Computed values

PET-OMat-S (machine-learned potential) run on orthorhombic MoRuSi2 (Pmm2, #25) finished: mixing enthalpy with respect to P-6m2 RuSi and P-6m2 MoSi = -31.83 meV per atom